| formula | space group | system | method | remark | Si-29 contact hyperfine constant [MHz] | axial spin-dipolar term b of the ²⁹Si A-tensor (A∥ = a_iso + 2b) [MHz] |
|---|---|---|---|---|---|---|
| diamond cubic Si | Fd-3m | Al on Si's site next to interstitial Ni, charge 0, spin 1/2, about Cs symmetry, nucleus: Si with 4 Si at 2.34 to 2.36 Å, 4.51 Å from the atom with the most spin, mean of 2 alike | HSE06 | the isotropic part lacks core polarization | -16.4 | -3.02 |